Relaxed structures from a DFT study of the In vacancy at the In core of the Lomer edge dislocation in InP (F-43m)

They can include metastable forms and reference structures, such as a clean host or a free molecule. Learned potentials proposed many of the starting structures, and made any amorphous part.

The defect in the dipole's cell (In279P280, charge +1), relaxed in r2SCAN:
559
Lattice="20.6708 -20.9767 -2.0937 20.6722 20.9767 2.0832 0 0 16.707" pbc="T T T"
In 20.702 -18.766 -0.007
P 22.859 -17.264 -0.011
P 18.729 -17.208 -0.004
In 21.264 -12.786 -0.01
In 25.403 -12.831 -0.01
In 17.204 -12.647 0.002
In 13.132 -12.457 0
P 27.551 -11.357 -0.006
P 23.352 -11.279 -0.007
P 19.282 -11.205 -0.003
P 11.021 -11.104 0.006
P 15.225 -11.094 0.011
In 8.943 -6.946 0.008
In 13.026 -6.864 -0.022
In 17.165 -6.826 -0.001
In 21.186 -6.742 0
In 25.349 -6.74 -0.003
In 29.577 -6.652 -0.004
In 33.802 -6.648 -0.006
P 6.923 -5.477 0.046
P 10.946 -5.458 -0.049
P 15.076 -5.421 0.005
P 19.103 -5.225 0
P 23.224 -5.229 -0.002
P 27.406 -5.178 -0.004
P 35.97 -5.174 -0.008
P 31.689 -5.06 -0.006
In 12.312 -1.153 0.019
In 1.578 -0.773 -0.006
In 5.74 -0.83 -0.038
In 16.3 -0.829 0.006
In 20.47 -0.766 -0.001
In 24.684 -0.74 -0.004
In 28.969 -0.651 -0.005
In 38.711 -0.735 -0.009
In 34.427 -0.65 -0.007
P 9.026 -2.498 2
In 8.481 1.969 1.969
P 20.228 -20.208 2.085
In 23.125 -15.795 2.085
In 19.002 -15.743 2.088
P 21.113 -14.255 2.086
P 25.294 -14.34 2.084
P 17.115 -14.076 2.093
In 19.282 -9.755 2.086
In 23.358 -9.775 2.084
In 27.542 -9.806 2.083
In 11.024 -9.699 2.093
In 15.182 -9.661 2.083
P 8.926 -8.331 2.102
P 13.085 -8.27 2.076
P 25.442 -8.263 2.083
P 17.252 -8.243 2.089
P 21.305 -8.226 2.085
P 29.613 -8.208 2.082
In 10.959 -4.073 2.067
In 7.048 -3.991 2.09
In 14.945 -3.982 2.084
In 18.879 -3.758 2.086
In 23.006 -3.741 2.085
In 27.257 -3.665 2.083
In 36.126 -3.662 2.081
In 31.693 -3.51 2.082
P 12.926 -2.545 2.07
P 5.247 -2.255 2.072
P 16.768 -2.266 2.087
P 20.867 -2.222 2.085
P 25.038 -2.211 2.084
P 38.342 -2.207 2.079
P 29.36 -2.12 2.083
P 34.024 -2.117 2.08
In 13.518 2.027 2.087
In 4.203 2.169 2.078
In 17.825 2.186 2.087
In 22.009 2.209 2.085
In 26.104 2.243 2.084
In 37.288 2.248 2.08
In 29.922 2.751 2.081
In 33.475 2.755 2.082
P 11.015 3.202 2.068
P 6.458 3.589 2.064
P 15.576 3.609 2.083
P 19.851 3.712 2.085
P 23.986 3.758 2.085
P 27.813 4.062 2.083
P 35.581 4.069 2.081
P 31.697 4.467 2.082
In 8.943 8.002 2.086
In 13.103 8.02 2.096
In 17.314 8.171 2.091
In 21.449 8.193 2.09
In 25.504 8.313 2.089
In 29.586 8.516 2.087
P 11.018 9.606 2.09
P 15.163 9.635 2.092
P 19.365 9.704 2.091
P 23.431 9.76 2.093
P 27.482 9.86 2.096
In 25.502 14.116 2.096
In 17.356 14.244 2.087
In 21.487 14.205 2.099
P 23.56 15.706 2.119
P 19.477 15.75 2.085
In 20.704 -18.768 4.178
P 22.86 -17.264 4.179
P 18.731 -17.212 4.176
In 21.26 -12.784 4.18
In 25.402 -12.831 4.177
In 17.191 -12.628 4.176
In 13.138 -12.457 4.176
P 27.55 -11.357 4.172
P 23.35 -11.279 4.174
P 19.278 -11.202 4.177
P 11.029 -11.105 4.176
P 15.212 -11.067 4.176
In 8.94 -6.904 4.176
In 13.046 -6.869 4.174
In 17.158 -6.811 4.173
In 21.186 -6.741 4.169
In 25.349 -6.74 4.17
In 29.577 -6.652 4.169
In 33.803 -6.648 4.168
P 10.977 -5.468 4.175
P 6.931 -5.411 4.176
P 15.076 -5.401 4.174
P 19.107 -5.223 4.172
P 23.224 -5.228 4.171
P 27.407 -5.178 4.17
P 35.972 -5.175 4.169
P 31.69 -5.06 4.169
In 9.608 -1.203 4.176
In 12.352 -1.207 4.176
In 1.565 -0.765 4.178
In 5.718 -0.841 4.177
In 16.297 -0.827 4.174
In 20.466 -0.767 4.173
In 24.681 -0.74 4.172
In 28.967 -0.652 4.171
In 34.423 -0.651 4.169
In 38.702 -0.737 4.168
P 14.08 0.625 4.175
P 3.746 0.738 4.178
P 7.915 0.652 4.176
P 18.279 0.738 4.173
P 22.477 0.762 4.172
P 26.697 0.82 4.172
P 36.689 0.827 4.168
P 30.58 1.37 4.17
P 32.814 1.372 4.17
In 11.008 4.785 4.176
In 6.668 5.064 4.177
In 15.377 5.103 4.175
In 19.585 5.186 4.174
In 23.711 5.221 4.174
In 27.7 5.494 4.172
In 35.696 5.501 4.17
In 31.698 5.817 4.172
P 8.918 6.432 4.176
P 13.112 6.437 4.176
P 17.426 6.655 4.174
P 21.601 6.713 4.174
P 25.599 6.88 4.175
P 29.592 7.124 4.174
P 33.802 7.129 4.171
In 11.017 11.171 4.176
In 15.168 11.188 4.175
In 19.343 11.206 4.18
In 23.416 11.209 4.179
In 27.497 11.274 4.177
P 17.266 12.723 4.175
P 21.395 12.738 4.187
P 25.443 12.709 4.188
P 13.09 12.773 4.175
In 19.701 17.237 4.172
In 23.815 17.22 4.171
P 21.832 18.759 4.17
P 20.241 -20.213 6.268
In 23.145 -15.81 6.283
In 19.01 -15.746 6.264
P 21.128 -14.267 6.271
P 25.303 -14.338 6.274
P 17.122 -14.079 6.258
In 23.353 -9.761 6.255
In 27.545 -9.8 6.257
In 11.023 -9.698 6.258
In 15.18 -9.659 6.266
In 19.277 -9.747 6.261
P 8.925 -8.331 6.251
P 13.083 -8.268 6.274
P 25.443 -8.259 6.258
P 17.248 -8.238 6.259
P 21.299 -8.217 6.258
P 29.616 -8.205 6.257
In 10.959 -4.073 6.284
In 7.048 -3.991 6.262
In 14.946 -3.982 6.265
In 18.88 -3.759 6.259
In 23.006 -3.742 6.259
In 27.257 -3.666 6.259
In 36.126 -3.663 6.258
In 31.693 -3.511 6.258
P 12.926 -2.545 6.281
P 5.247 -2.255 6.282
P 16.768 -2.267 6.26
P 20.867 -2.222 6.261
P 25.038 -2.212 6.26
P 38.342 -2.207 6.258
P 29.36 -2.121 6.259
P 34.024 -2.118 6.258
In 13.518 2.026 6.262
In 4.203 2.169 6.278
In 17.824 2.185 6.26
In 22.008 2.207 6.26
In 26.104 2.241 6.26
In 37.288 2.246 6.258
In 29.922 2.748 6.26
In 33.475 2.752 6.258
P 11.015 3.202 6.284
P 6.458 3.589 6.289
P 15.576 3.609 6.266
P 19.851 3.711 6.262
P 23.985 3.755 6.261
P 27.813 4.059 6.26
P 35.581 4.067 6.258
P 31.697 4.463 6.259
In 8.943 8.003 6.267
In 13.102 8.02 6.255
In 17.312 8.168 6.259
In 21.45 8.19 6.26
In 25.511 8.317 6.26
In 29.59 8.518 6.26
P 11.018 9.607 6.262
P 15.163 9.635 6.259
P 19.364 9.699 6.261
P 23.433 9.756 6.26
P 27.489 9.866 6.26
In 17.361 14.244 6.261
In 21.515 14.237 6.261
In 25.526 14.156 6.26
P 19.481 15.753 6.261
P 23.59 15.757 6.261
P 9.026 -2.498 6.352
In 8.48 1.969 6.383
In 21.259 -12.775 8.349
In 25.394 -12.794 8.34
In 17.202 -12.644 8.345
In 13.132 -12.456 8.349
P 23.339 -11.257 8.344
P 27.556 -11.346 8.347
P 19.276 -11.198 8.348
P 11.022 -11.103 8.345
P 15.223 -11.091 8.338
In 8.942 -6.946 8.344
In 21.186 -6.741 8.348
In 25.349 -6.739 8.347
In 29.578 -6.652 8.347
In 33.803 -6.649 8.346
P 6.923 -5.477 8.307
P 15.075 -5.42 8.345
P 19.103 -5.224 8.348
P 23.224 -5.228 8.348
P 27.407 -5.178 8.347
P 35.971 -5.174 8.347
P 31.69 -5.06 8.347
In 12.312 -1.154 8.332
In 16.3 -0.83 8.342
In 20.469 -0.768 8.348
In 24.683 -0.741 8.348
In 28.969 -0.653 8.348
In 34.428 -0.651 8.347
In 38.711 -0.737 8.346
P 22.479 0.761 8.349
P 26.699 0.819 8.349
P 36.695 0.826 8.347
P 30.584 1.368 8.348
P 32.818 1.371 8.347
In 11.049 4.83 8.348
In 15.393 5.116 8.347
In 19.594 5.19 8.347
In 23.716 5.222 8.348
In 27.704 5.493 8.348
In 35.7 5.5 8.347
In 31.702 5.817 8.346
P 13.142 6.469 8.347
P 17.44 6.664 8.349
P 21.609 6.717 8.348
P 25.603 6.88 8.345
P 29.595 7.124 8.345
P 33.806 7.128 8.346
In 11.02 11.174 8.348
In 15.17 11.191 8.344
In 19.344 11.206 8.342
In 23.416 11.209 8.341
In 27.497 11.274 8.343
P 17.268 12.724 8.348
P 21.395 12.738 8.334
P 25.443 12.71 8.332
P 13.092 12.775 8.35
In 20.732 -18.77 8.357
P 22.91 -17.301 8.373
P 18.75 -17.218 8.353
In 13.025 -6.863 8.373
In 17.164 -6.824 8.351
P 10.945 -5.457 8.401
In 1.578 -0.775 8.363
In 5.741 -0.831 8.392
P 14.084 0.627 8.359
P 3.76 0.735 8.375
P 18.279 0.736 8.35
In 6.684 5.067 8.388
P 8.932 6.441 8.36
In 19.7 17.236 8.352
In 23.815 17.22 8.351
P 21.831 18.759 8.352
In 9.569 -1.161 8.511
P 7.916 0.712 8.646
P 20.331 -20.24 10.438
In 23.132 -15.788 10.437
In 19.006 -15.742 10.438
P 21.115 -14.254 10.437
P 25.261 -14.278 10.437
P 17.118 -14.076 10.437
In 19.287 -9.753 10.438
In 23.357 -9.76 10.437
In 27.545 -9.798 10.436
In 11.013 -9.712 10.44
In 15.209 -9.698 10.428
P 8.906 -8.354 10.428
P 13.105 -8.328 10.421
P 25.445 -8.256 10.437
P 17.255 -8.248 10.437
P 21.303 -8.217 10.438
P 29.617 -8.204 10.436
In 6.978 -4.108 10.4
In 14.971 -4.029 10.44
In 18.879 -3.765 10.437
In 23.006 -3.744 10.437
In 27.258 -3.667 10.436
In 36.13 -3.662 10.436
In 31.695 -3.511 10.436
P 12.885 -2.62 10.376
P 5.173 -2.388 10.372
P 16.753 -2.272 10.437
P 20.863 -2.224 10.436
P 25.038 -2.213 10.437
P 38.348 -2.205 10.437
P 29.362 -2.121 10.436
P 34.028 -2.116 10.437
In 13.538 2.081 10.41
In 17.843 2.196 10.427
In 22.02 2.209 10.436
In 26.111 2.242 10.437
In 37.303 2.247 10.434
In 29.93 2.75 10.438
In 33.483 2.754 10.434
P 15.608 3.627 10.442
P 19.868 3.719 10.438
P 23.995 3.759 10.437
P 27.821 4.06 10.437
P 35.592 4.065 10.436
P 31.704 4.466 10.436
In 8.952 8.013 10.447
In 13.117 8.046 10.427
In 17.322 8.176 10.434
In 21.453 8.193 10.434
In 25.506 8.314 10.431
In 29.587 8.516 10.431
P 11.024 9.618 10.438
P 15.177 9.649 10.434
P 19.372 9.708 10.434
P 23.434 9.762 10.429
P 27.483 9.861 10.424
In 25.502 14.117 10.425
In 17.356 14.242 10.439
In 21.486 14.204 10.423
P 19.476 15.749 10.439
P 23.56 15.706 10.403
In 4.283 2.147 10.48
P 11.124 3.286 10.457
P 6.507 3.589 10.496
In 10.915 -4.135 10.56
P 8.941 -2.56 10.688
In 8.639 2.076 10.955
In 20.732 -18.77 12.519
P 22.91 -17.301 12.502
P 18.75 -17.218 12.522
In 21.26 -12.776 12.526
In 25.394 -12.794 12.534
In 17.201 -12.643 12.527
In 13.135 -12.457 12.529
P 23.34 -11.258 12.53
P 27.556 -11.347 12.526
P 19.277 -11.2 12.527
P 11.021 -11.109 12.529
P 15.223 -11.088 12.528
In 8.876 -6.983 12.53
In 13.105 -6.97 12.529
In 17.181 -6.833 12.529
In 21.191 -6.742 12.528
In 25.351 -6.739 12.527
In 29.578 -6.652 12.525
In 33.802 -6.649 12.525
P 10.988 -5.646 12.53
P 6.885 -5.476 12.53
P 15.083 -5.436 12.529
P 19.109 -5.223 12.528
P 23.226 -5.227 12.527
P 27.408 -5.178 12.526
P 35.97 -5.175 12.524
P 31.69 -5.06 12.525
In 12.873 -1.434 12.529
P 8.642 -1.334 12.53
In 5.879 -1.241 12.531
In 1.708 -0.781 12.531
In 16.384 -0.822 12.528
In 20.492 -0.773 12.527
In 24.691 -0.741 12.526
In 28.974 -0.653 12.525
In 38.757 -0.737 12.522
In 34.444 -0.648 12.523
P 4.037 0.596 12.531
P 14.114 0.693 12.529
P 18.319 0.765 12.528
P 22.491 0.765 12.527
P 26.705 0.821 12.526
P 36.729 0.82 12.522
P 30.593 1.367 12.525
P 32.828 1.374 12.524
In 11.115 4.885 12.529
In 6.623 5.146 12.531
In 15.41 5.128 12.528
In 19.602 5.193 12.526
In 23.72 5.225 12.525
In 27.703 5.496 12.523
In 35.698 5.502 12.522
In 31.7 5.82 12.524
P 8.936 6.446 12.53
P 13.178 6.511 12.528
P 17.454 6.674 12.527
P 21.615 6.723 12.525
P 25.604 6.886 12.523
P 29.594 7.128 12.522
P 33.804 7.132 12.522
In 11.022 11.177 12.529
In 15.169 11.19 12.528
In 19.341 11.203 12.525
In 23.404 11.2 12.52
In 27.479 11.252 12.515
P 17.266 12.723 12.527
P 21.39 12.736 12.519
P 25.431 12.697 12.513
P 13.093 12.776 12.529
In 23.747 17.124 12.504
In 19.699 17.234 12.531
P 21.84 18.75 12.536
In 8.638 2.074 14.103
P 8.941 -2.561 14.372
In 10.915 -4.135 14.5
P 20.241 -20.211 14.61
In 23.145 -15.811 14.592
In 19.01 -15.747 14.611
P 21.128 -14.267 14.606
P 25.303 -14.338 14.599
P 17.123 -14.079 14.616
In 19.287 -9.755 14.618
In 23.356 -9.762 14.62
In 27.546 -9.8 14.615
In 11.013 -9.713 14.618
In 15.209 -9.698 14.628
P 8.905 -8.355 14.632
P 13.105 -8.328 14.637
P 25.445 -8.259 14.616
P 17.256 -8.249 14.619
P 21.303 -8.219 14.618
P 29.616 -8.205 14.615
In 14.971 -4.029 14.618
In 18.879 -3.765 14.619
In 23.006 -3.744 14.616
In 27.257 -3.666 14.614
In 36.13 -3.661 14.61
In 31.695 -3.51 14.612
P 16.753 -2.272 14.62
P 20.863 -2.224 14.618
P 25.037 -2.212 14.615
P 38.348 -2.205 14.608
P 29.361 -2.121 14.614
P 34.028 -2.115 14.61
In 4.284 2.148 14.582
In 13.538 2.083 14.647
In 17.844 2.198 14.627
In 22.021 2.21 14.617
In 26.111 2.244 14.614
In 37.302 2.248 14.61
In 29.93 2.751 14.611
In 33.482 2.756 14.614
P 11.125 3.287 14.601
P 6.507 3.589 14.565
P 15.609 3.628 14.614
P 19.869 3.721 14.617
P 23.995 3.761 14.615
P 27.82 4.063 14.612
P 35.591 4.068 14.611
P 31.704 4.468 14.612
In 8.952 8.013 14.612
In 13.117 8.046 14.63
In 17.321 8.176 14.619
In 21.452 8.193 14.616
In 25.505 8.315 14.614
In 29.581 8.516 14.613
P 11.024 9.617 14.62
P 15.176 9.648 14.622
P 19.371 9.708 14.617
P 23.432 9.763 14.614
P 27.48 9.866 14.613
In 25.487 14.092 14.614
In 17.352 14.238 14.618
In 21.482 14.199 14.616
P 19.472 15.744 14.616
P 23.557 15.698 14.615
In 6.977 -4.108 14.66
P 12.886 -2.62 14.683
P 5.173 -2.388 14.689
P 7.915 0.712 16.413
In 9.568 -1.161 16.547
P 14.083 0.628 16.697
P 3.76 0.735 16.688
P 18.28 0.737 16.704
P 22.48 0.763 16.704
P 26.699 0.821 16.703
P 36.695 0.827 16.697
P 30.584 1.37 16.7
P 32.817 1.373 16.7
In 11.05 4.83 16.71
In 6.684 5.067 16.672
In 15.395 5.118 16.71
In 19.596 5.193 16.707
In 23.716 5.225 16.704
In 27.702 5.496 16.702
In 35.7 5.502 16.7
In 31.7 5.82 16.701
P 8.932 6.441 16.7
P 13.142 6.47 16.711
P 17.441 6.667 16.707
P 21.61 6.722 16.706
P 25.602 6.886 16.704
P 29.593 7.128 16.703
P 33.805 7.131 16.701
In 11.019 11.173 16.71
In 15.167 11.189 16.713
In 19.34 11.203 16.709
In 23.403 11.199 16.709
In 27.479 11.252 16.712
P 17.264 12.722 16.709
P 21.389 12.736 16.712
P 25.43 12.696 16.715
P 13.091 12.774 16.708
In 23.747 17.125 16.725
In 19.7 17.235 16.7
P 21.84 18.751 16.695
